First-principles data

Crystal	Symmetry	Theory	Reflectance at 450 nm [%]	Reflectance at 550 nm [%]	Reflectance at 633 nm [%]	Reflectance at 650 nm [%]
SrPdGa6	P4/mmm	r²SCAN	58	58	57	57
AgTa<sub>4</sub>S<sub>8</sub>	P6<sub>3</sub>/mmc	r²SCAN	29	25	23	22
Zr<sub>2</sub>RhGa<sub>8</sub>	P4/mmm	r²SCAN	53	55	55	55
Y2RhP	Amm2	r²SCAN	46	47	46	46
TiTaRh	C2/m	r²SCAN	55	56	55	56
Sc<sub>4</sub>C<sub>2</sub>BiSb	P-6m2	r²SCAN	48	51	49	49
Nb<sub>2</sub>VAuN	P4/mmm	r²SCAN	59	54	52	52
La2MnGa6	Fm-3m	r²SCAN	60	54	57	58
MgIr<sub>6</sub>Ga<sub>5</sub>	Cmmm	r²SCAN	45	46	48	49
SrPd<sub>3</sub>As<sub>2</sub>	C2/m	r²SCAN	39	43	49	51
LaTiTaIr2	I-4m2	r²SCAN	43	50	53	53
TiCu<sub>2</sub>Zn<sub>3</sub>	P4/mmm	r²SCAN	45	51	58	59
Ta<sub>5</sub>VSb<sub>2</sub>	P-4m2	r²SCAN	54	55	56	56
Ba3Ag2Al7	R-3m	r²SCAN	56	62	59	59
Ba2Zn2Ga3	C2/m	r²SCAN	51	48	50	50
Sr<sub>12</sub>Ag<sub>6</sub>In	Im-3	r²SCAN	57	58	58	57